Computed values

Q: What does r2SCAN on HSE06 geometries give for a Sn_Hf-Sr_Hf pair in m-HfO₂ (charge -1, spin 1/2, about C1 symmetry, nucleus: O with 1 O at 2.12 Å and 3 Hf at 2.14 to 2.19 Å, with the most spin) (remark: this charge is never the stable one)?
A: The ¹⁷O quadrupolar coupling constant CQ is -7.46 MHz and the Voronoi atomic spin population ρ is 0.506 electrons.

Task: estimate the r2SCAN molecular dynamics result for the recoil ejection of AlCl from the surface of chlorinated α-Al2O3(0001), with 5.1 terminal Cl and 5.1 bridging OH per nm² (kick along the outward normal to the group fragment of 1 Al and 1 Cl as a whole, which has 3 Al-O bonds to the surface and whose Al lies 2.09 Å below the highest atom, 1.37 nm² cell at 0 K, one trajectory after a recoil of 20.64 eV).
Answer: kinetic energy of the fragment of 1 Al and 1 Cl along the normal (at 65.26 fs) 5.44 eV